{"formula": "β-Si₃N₄(0001) substrate with reactive-site densities of 6.0 NH₂/nm² and 6.0 NH/nm²", "case": "reaction N-Hf(NEtMe)3* + NH3 + NH3 → N-Hf(NH2)(NEtMe)2* + HNEtMe + NH3 (co-reactant's ligand exchange; following N-H* + Hf(NEtMe)4 → N-Hf(NEtMe)3* + HNEtMe; the grafted Hf is bonded to one NH and one NH2 of the surface), 1.50 nm² cell", "xc": "r2SCAN+rVV10", "remark": "this method missed its lab check on barriers", "surface reaction barrier from the adsorbed reactant, E_act [eV]": 0.97, "saddle-point energy relative to the separated reactants [eV]": 0.04, "barrier for the back reaction of the adsorbed products [eV]": 0.53, "max(Ej − Ei) over all states i and later states j of the reaction path, including the desorbed state [eV]": 1.24}
{"formula": "hydrogen-terminated silicon (110) with one Si-H bond per top-layer atom", "case": "etch step (*Si)(*SiH)SiF2 + HCl(g) → (*Si)SiClF2 + *SiH2 (HCl breaking the Si-Si chain bond; once the site has reacted with 1 HF), 1.25 nm² cell", "xc": "rev-vdW-DF2//r2SCAN+rVV10", "remark": "r2SCAN+rVV10 missed its lab check on barriers", "E(TS) − E(adsorbed reactants) [eV]": 1.21, "relative TS energy (separated reactants = 0) [eV]": 1.01, "Ea,rev [eV]": 1.03}
{"formula": "amorphous HfO2 with 6.7 OH per nm²", "case": "reaction C3H7Cl2Si* + H* → C3H8 + Cl2Si* at a full inhibitor layer of trichloro(propyl)silane (bound by Si(nPr)Cl3 + H* → SiC3H7Cl2* + HCl; 2.5 per nm²), 1.19 nm² cell", "xc": "rev-vdW-DF2//r2SCAN+rVV10", "remark": "r2SCAN+rVV10 missed its lab check on layers' densities and losses; a lower path may exist; one patch of a glass that a learned potential made", "energy barrier [eV]": 2.31}
{"formula": "clean W(110) surface", "case": "reaction butanal → C4H7O* + H* (by C-H scission), 1.13 nm² cell", "xc": "optB88-vdW//r2SCAN+rVV10", "remark": "r2SCAN+rVV10 missed its lab check on barriers", "ETS − EIS, with the adsorbed state as initial state (IS) [eV]": 0.36, "ETS − E(separated reactants) [eV]": -1.90}
{"formula": "wz-CoO(0001) with 5.7 bridging OH nm⁻², as a model of the native oxide on cobalt", "case": "reaction MoCl5 → MoCl4* + Cl*, 1.40 nm² cell", "xc": "rev-vdW-DF2//r2SCAN+rVV10", "remark": "r2SCAN+rVV10 missed its lab check on barriers; a higher saddle may lie on the way; a lower path may exist; includes a rearrangement of the surface; other bonds change too; this method nearly closes the oxide's gap", "ETS − EIS, with the adsorbed state as initial state (IS) [eV]": 0.34}
{"formula": "amorphous SiO₂ with 4.1 OH groups per square nanometer", "case": "reaction O-SiH3* + H2O → O-SiH2(OH)* + H2 (co-reactant's ligand exchange; following O-H* + SiH3(NiPr2) → O-SiH3* + HNiPr2; the grafted Si is bonded to one O of the surface), 1.45 nm² cell", "xc": "HSE06-D3(BJ)//r2SCAN+rVV10", "remark": "r2SCAN+rVV10 missed its lab check on barriers; one patch of a glass that a learned potential made", "surface reaction barrier from the adsorbed reactant, E_act [eV]": 1.21, "saddle-point energy relative to the separated reactants [eV]": 0.58, "barrier for the back reaction of the adsorbed products [eV]": 1.79}
{"formula": "clean Si(001)-2×1", "case": "reaction NH3(g) → NH2* + H* (dissociative adsorption; NH2 goes to the Si atom and H to the Ge atom) at neighbouring atoms of two dimers in one row (bare Si and bare Ge), 2.36 nm² cell", "xc": "RPBE//r2SCAN+rVV10", "remark": "r2SCAN+rVV10 missed its lab check on barriers; a state with two lone dangling bonds may have a lower, spin-polarized form; the adsorbed state is at another site", "surface reaction barrier from the adsorbed reactant, E_act [eV]": 1.15}
{"formula": "otherwise H-terminated Ge(110)", "case": "reaction SiH4(g) → SiH3* + H* (dissociative adsorption) at two bonded surface atoms (bare Ge and bare Ge), 1.36 nm² cell", "xc": "rev-vdW-DF2//r2SCAN+rVV10", "remark": "r2SCAN+rVV10 missed its lab check on barriers", "surface reaction barrier from the adsorbed reactant, E_act [eV]": 0.87, "saddle-point energy relative to the separated reactants [eV]": 0.63, "Ea,rev [eV]": 1.82, "ΔE‡_overall, largest rise from any state to a subsequent one [eV]": 0.87}
{"formula": "InGaZnO₄ glass", "case": "reaction In-O + H2O → In-OH + H-O of one molecule with one In-O bond, at one 2.13 Å bond picked for a low transition state, with the attacked In bonded to 5 O, and the leaving O to 1 Ga and 2 In at angles of 94° and 120° to the bond", "xc": "r2SCAN on r2SCAN+rVV10 geometries", "remark": "barely checked against measurements; a learned potential made the glass; other bonds change too; probably about 0.2 eV too low, to judge by coupled cluster on molecules; the search is unsure in glasses with a metal; includes the molecule's move from another atom, where it may react more easily; the attacked bond doesn't fully break", "activation energy relative to the molecule's lowest-energy state next to the bond [eV]": 0.78}
{"formula": "clean TiN(100)", "case": "reaction aniline → NHPh* + H* (by N-H scission, with the H going to the surface's N), 1.16 nm² cell", "xc": "optB88-vdW//r2SCAN+rVV10", "remark": "r2SCAN+rVV10 missed its lab check on barriers", "ETS − EIS, with the adsorbed state as initial state (IS) [eV]": 0.93, "ETS − E(separated reactants) [eV]": -0.38}
{"formula": "α-Al₂O₃(0001), hydroxylated, 15.3 bridging OH groups/nm²", "case": "reaction O-H* + AlEt3 → O-AlEt2* + C2H6 (first ligand exchange), 1.37 nm² cell", "xc": "rev-vdW-DF2//r2SCAN+rVV10", "remark": "r2SCAN+rVV10 missed its lab check on barriers; a higher saddle may lie on the way", "surface reaction barrier from the adsorbed reactant, E_act [eV]": 0.63, "saddle-point energy relative to the separated reactants [eV]": -0.90, "barrier for the back reaction of the adsorbed products [eV]": 1.54}
{"formula": "Al₂SiO₅ glass", "case": "reaction Si-O + NH3 → Si-NH2 + H-O of one molecule with one Si-O bond, at one 1.6 Å bond picked for a low product, with the attacked Si bonded to 4 O, and the leaving O to 1 Si and 1 Al at an angle of 156° to the bond", "xc": "r2SCAN+rVV10", "remark": "barely checked against measurements; a learned potential made the glass; other bonds change too; probably about 0.2 eV too low, to judge by coupled cluster on molecules; the search is unsure in glasses with a metal; the highest of 3 saddles; includes the molecule's move from another atom, where it may react more easily; a higher saddle may lie on the way", "activation energy relative to the molecule's lowest-energy state next to the bond [eV]": 2.30}
{"formula": "amorphous Si:H at 10 at.% H concentration (cell composition H₁₂Si₁₀₈)", "case": "reaction Si-H + H2O → Si-OH + H2 of one molecule with one Si-H bond, at one 1.5 Å bond picked for a low transition state, with the attacked Si bonded to H at 1.50, Si at 2.30, Si at 2.32 and Si at 2.32 Å, and the leaving H to 1 Si", "xc": "rev-vdW-DF2 on r2SCAN+rVV10 geometries", "remark": "barely checked against measurements; a learned potential made the glass; probably about 0.2 eV too low, to judge by coupled cluster on molecules", "activation energy relative to the molecule's lowest-energy state next to the bond [eV]": 1.54}
{"formula": "pristine anatase TiO₂(101)", "case": "etch step CCl4(g) → CCl3 (near the surface, with no covalent bond to it) + Cl (on 1 Ti), where the CCl3 is held as a cation (CCl4 breaking its C-Cl bond), 1.16 nm² cell", "xc": "RPBE//r2SCAN+rVV10", "remark": "not checked against measurements; the saddle may be that of another motion", "forward activation barrier starting from the adsorbed reactant [eV]": 1.37, "transition-state energy vs. reactants at infinite separation [eV]": 1.74, "reverse reaction barrier [eV]": 0.22, "max_(i<j) (Ej − Ei) along the reaction path [eV]": 1.74}
{"formula": "clean tetragonal SrTiO₃(001) with TiO₂ as the outermost layer", "case": "etch step HCl(g) → Cl (on 1 Ti) + H (on 1 O) (HCl splitting its H-Cl bond, starting over Ti and O), 1.21 nm² cell", "xc": "r2SCAN+rVV10", "remark": "not checked against measurements; no saddle was found", "energy barrier from the start of the reaction path [eV]": 0.00}
{"formula": "otherwise unpassivated AlN(112̄0) surface", "case": "reaction H* + H* → H2(g) (recombinative desorption) at two bonded surface atoms (Al-H and N-H), 1.07 nm² cell", "xc": "rev-vdW-DF2//r2SCAN+rVV10", "remark": "r2SCAN+rVV10 missed its lab check on barriers", "energy barrier [eV]": 1.48, "barrier for the back reaction of the adsorbed products [eV]": 0.86}